Cl5 Co1 K1 Sr1 (C2/c); r2SCAN+U+rVV10; n-type DOS effective mass 8.0 mₑ; conduction-band effective DOS at 300 K 5.7e+20 cm^-3; energy difference from the first conduction band to the next with the same spin 0.00 eV; separation between the spin-up and spin-down conduction band minima 1.43 eV; effective hole mass 12 mₑ; hole density-of-states effective mass 8.2 mₑ
Hf1 N1 Ti1 (C2/m); DFT (r2SCAN); abs. cross section per particle volume (small sphere in water, 400–700 nm) 16 μm²/μm³; abs. cross section per particle volume (small sphere in water, 700–1350 nm) 6.5 μm²/μm³
KYbP2O7·2H2O (P21/c); DFT (r2SCAN); b-axis hole effective mass 32 mₑ; effective mass of holes in the [10−1] direction 46 mₑ
Ag4 Ir1 Sc5 (P4/mmm); DFT (r2SCAN); wavelength of the dip in reflectivity 510 nm; reflectance at the dip minimum 32 %
Ge4 Np2 Tc3 (P21/c), 237Np Mössbauer spectrum; DFT (r2SCAN); δ(Np) relative to NpAl2 7 mm/s
Ca1 Mg1 Zn17 (R3m); DFT (r2SCAN); reflectance at a wavelength of 450 nm 77 %; reflectance at a wavelength of 550 nm 75 %; reflectance at a wavelength of 633 nm 73 %; reflectance at a wavelength of 650 nm 72 %
CuO (C2/m); r2SCAN+U; ΔE_f -0.74 eV atom⁻¹ [lab value: CuO (tenorite, C2/c): formation enthalpy -157.3 kJ/mol (298 K)]
Cs3K2YF9 (P-3m1); hybrid DFT (HSE06); theoretical E_gap 0.00 eV
MoRh2Cu (I4/mmm); DFT (r2SCAN); theoretical E_gap 0.00 eV
Mn2 Ni1 O24 P6 V3 (R3); r2SCAN+U shifted to the HSE06 gap; theoretical energy difference ΔE (absorption onset minus band gap) 0.01 eV; threshold energy for direct absorption of 10 per micrometer 2.74 eV; direct absorption coefficient at 589 nm 0.00 per μm; η_max of an ideal 0.5 μm thick solar cell (direct transitions only) 10.4 %
Ag1 Hg1 I4 Li1 (I-4); r2SCAN+rVV10; ΔE_hull 9 meV/atom; cohesive energy (E_coh) 2.22 eV atom⁻¹; mass per unit volume 5.44 g/cc; ΔH_f (incl. SOC) -0.591 eV atom⁻¹
Cs1 H6 Li1 Zn2 (C2/c); DFT (r2SCAN); valence-band separation E_v1 − E_v2 0.39 eV
Al1 La1 Te2 (Pm); hybrid DFT (HSE06); theoretical direct band gap 0.93 eV; theoretical electronic band gap E_g with SOC included 0.57 eV; theoretical E_g^dir (with SOC) 0.86 eV
As2 Ge1 Ni8 (C2/m); DFT (r2SCAN); ε_2 at 3 eV excluding the intraband (Drude) term 10; ε_2 at 5 eV excluding the intraband (Drude) term 7.4
C11H11CuNO7 (P-1); hybrid DFT (HSE06); theoretical E_gap 3.37 eV
Hf1 Sc1 Y1 (Cmcm); DFT (r2SCAN); Y 4d electron count per atom (filled states) 2.2; centroid of the occupied Y 4d PDOS (E_F = 0) -0.99 eV; Sc 3d electron count per atom (filled states) 1.7; centroid of the occupied Sc 3d PDOS (E_F = 0) -1.09 eV; Hf 5d electron count per atom (filled states) 3.2; centroid of the occupied Hf 5d PDOS (E_F = 0) -1.33 eV